insertion channel of the gas-phase SiH2 + RuCl4 reaction leading to Ru(SiH2Cl)Cl3 by ωB97X-D3(BJ) (remark: a ground state's spin is unsure) -> distance between the Ru and Cl atoms of the reacting bond in the first reactant 2.16 angstrom, Mayer bond order of the reacting Ru-Cl bond in the first reactant 1.10, q(Ru) (Hirshfeld, reactant 1) 0.51 e